Calculated properties

Formula  System  Functional  Remark  Size of the quadrupole coupling C_Q of ¹¹⁵In (mean over 6 sites where that is In) [MHz]  Size of the quadrupole coupling C_Q of ¹¹⁵In (lowest of 6 sites where that is In) [MHz]  Size of the quadrupole coupling C_Q of ¹¹⁵In (highest of 6 sites where that is In) [MHz]  Scatter (1σ) of the size of the quadrupole coupling C_Q of ¹¹⁵In (over 6 sites where that is In) [MHz]
low-density amorphous structure of InGaZnO4 at 5.53 grams per cubic centimetre  nearest metal to an H on metal at an O vacancy holding one H (charge +1)  r²SCAN  such values missed their lab check, which had only other elements; a learned potential made the glass; some sites aren't minima in HSE06; some sites include a lasting rearrangement of the glass  243  181  315  53